First-principles data

Compound	Space group	System	Functional	Remark	Result
Rb₃Y₂BiSe₆	C2/m	-	r²SCAN+rVV10	-	effective hole mass along a direction 2° from the a axis 0.99 m_e; hole effective mass along [010] 1.0 m_e; hole effective mass at 2 degrees from the direction perpendicular to the ab plane 12 m_e
Sc7AsS5	Cmcm	-	r²SCAN	-	Drude plasma frequency 2.31 eV; rms band velocity at the Fermi level 2.76 ×10⁵ m/s; product of resistivity and mean free path 27.1 ×10⁻¹⁶ Ω m²; smallest intraband plasma frequency 1.93 eV; plasma frequency along the direction where it is highest 2.54 eV; resistivity–mean free path product along the best axis 23.3 ×10⁻¹⁶ Ω m²
CaCu₂O₄	I4₁/a	-	r²SCAN	-	splitting of the top two valence bands 0.05 eV
C15H20Cl2NRh	P21/m	-	r²SCAN+rVV10	-	m_e* at 2° from [101] 2.2 m_e; electron m* (∥ b) 4.2 m_e; m_e* at 9° from [101̄] 44 m_e
Rb3SmDy2Se6	C2/m	-	r²SCAN+rVV10 shifted to the HSE06 gap	-	long-wavelength refractive index 2.27; high-frequency dielectric constant ε_∞ 5.15; refractive index n (λ = 589 nm) 2.42; optical birefringence (λ → ∞) 0.111; birefringence Δn at 589 nm 0.154; V_d 11
La₅Mg₈Sn₈	C2/m	-	r²SCAN	-	calculated band gap 0.00 eV
Na₅PaO₅	C2/m	-	r²SCAN	-	volume 14.5 Å3/atom
CeNCl	P4/nmm	-	r²SCAN	-	avg. Bader vol. (Ce) 17.2 Å^3; avg. Bader vol. (N) 12.2 Å^3; avg. Bader vol. (Cl) 25.1 Å^3
CaAg2ZnF8	P-1	-	r²SCAN	-	single-crystal elastic constant C11 72.3 GPa; single-crystal elastic constant C12 61.4 GPa; single-crystal elastic constant C13 59.0 GPa; single-crystal elastic constant C22 77.8 GPa; single-crystal elastic constant C23 58.4 GPa; single-crystal elastic constant C33 114 GPa
Mg2PtGa2	C2/m	-	r²SCAN	metallic, and in good metals electrons carry most of the heat	B/G 3.29; longitudinal acoustic velocity 4.00 km s⁻¹; sound velocity v_T (shear mode) 1.86 km s⁻¹; mean sound speed 2.09 km s⁻¹; Debye temperature 237 K; glass limit of κ_lat 0.62 W m-1 K-1
CH₆Cl₆N₃Sb	P2₁/c	-	r²SCAN+rVV10	-	number of electrons in occupied 5s states per Sb atom 1.3; DOS-weighted average of E − E_VBM over occupied Sb 5s states -10.35 eV; number of electrons in occupied 5p states per Sb atom 1.4; DOS-weighted average of E − E_VBM over occupied Sb 5p states -4.16 eV; number of electrons in occupied 2p states per C atom 1.8; DOS-weighted average of E − E_VBM over occupied C 2p states -5.90 eV
Mn₄AuGaC₂	P6̄m2	-	r²SCAN	-	imaginary dielectric function ε_2 (interband only) at 0.5 eV 48; imaginary dielectric function ε_2 (interband only) at 0.75 eV 77; imaginary dielectric function ε_2 (interband only) at 1 eV 45; imaginary dielectric function ε_2 (interband only) at 1.25 eV 36; imaginary dielectric function ε_2 (interband only) at 1.5 eV 30; imaginary dielectric function ε_2 (interband only) at 2 eV 24
YSi₃N₅	P2₁2₁2₁	-	r²SCAN	-	bulk modulus K 170 GPa
Ca₂Pd₃Sn₂	C2/m	119Sn Mössbauer parameters	r²SCAN	-	δ(Sn) relative to CaSnO₃ or SnO₂ 1.88 mm/s; Mössbauer quadrupole splitting of tin 0.70 mm/s; V_zz(Sn) -7.88 ×10²¹ V/m²; EFG asymmetry parameter η at the Sn site 0.70
Ni₄PdPt₃	P4/mmm	-	r²SCAN	-	R(450 nm) 59 %; R(550 nm) 64 %; R(633 nm) 70 %; R(650 nm) 70 %
Sr₂CaZn₂Ge₂	R3̄m	-	r²SCAN+rVV10	-	unscreened Drude plasma frequency ħω_p 1.73 eV; lowest principal unscreened plasma frequency 1.44 eV; lowest volume plasmon energy E_p 11.30 eV; solar absorptance of an opaque sample 54 %; T_vis of a 10 nm film 23 %; width of the photon-energy range with hyperbolic dispersion 0.00 eV